DFT results

- trigonal LaZrZn₂Sb₂ [P3̄m1, trigonal]: hybrid DFT (HSE06) density of states within about 0.2 eV of the Fermi level 0.547 states/eV per atom
- rhombohedral ordered Cd₀.₂Zn₀.₈Se₀.₈Te₀.₂ [R3m, rhombohedral], at 2 GPa: r2SCANh+SOC theoretical smallest direct gap 0.517 eV
- 3R beta-CuCNS, +2% uniaxial strain along [11-20]: DFT-PBEsol lowest optical phonon at the zone centre (negative if imaginary) 127.0 cm⁻¹, mean electronic relative permittivity 5.020, long-wavelength refractive index (mean over directions) 2.240
- hexagonal VCrIr₃Mn₃ [P6̄m2, hexagonal]: DFT (r2SCAN) (remark: doubtful: a missing or small moment may come from starting with too little spin, or none) mean distance to the nearest neighbour 2.537 Å, lattice constant a 5.269 Å, lattice constant c 4.128 Å, mean distance from the Mn site to its 12 nearest neighbours 2.599 Å
- hexagonal FeGa₂Si [P6₃/mmc, hexagonal], -2.4% biaxial strain in the (0001) plane: PET-OMat-S (machine-learned potential) volume 13.4 Å³ per atom
- trigonal ordered MgS₀.₅Te₀.₅ [P3m1, trigonal], -2% uniaxial strain along [0001]: DFT (r2SCAN) energy relative to the unstrained cell 1.899 meV/atom, uniaxial stress, positive in tension -1.061 GPa
- rhombohedral CdSiF₆ [R3̄, rhombohedral]: evGW@r2SCAN theoretical smallest direct gap 10.92 eV
- monoclinic ScCuSe₂ [C2/m, monoclinic]: DFT-PBEsol volume 19.9 Å³ per atom
- hexagonal ScSe [P6₃mc, hexagonal]: DFT (r2SCAN) density 3.768 g/cm³, mean distance to the nearest neighbour 2.617 Å, lattice constant a 4.111 Å, lattice constant c 7.463 Å, shortest distance from Sc to another atom 2.617 Å
- hexagonal ZrCo₃Si₂ [P6/mmm, hexagonal]: AM05 volume 12.4 Å³ per atom
- Zr3Sc2Zn [P4/mmm]: DFT-PBEsol lowest optical phonon at the zone centre (negative if imaginary) 70.98 cm⁻¹
- YScS4 [P-1]: r2SCAN+D3(BJ) (remark: doubtful: it includes the strain energy of another functional's geometry) energy of mixing from YS2 and ScS2 in the C2/m structure 14.66 meV/atom